DFT-r2SCAN gives Sc6Ag2CO in Fm-3m a Sc local moment of 0.14 μB, an Ag local moment of 0.08 μB and a C local moment of -0.05 μB.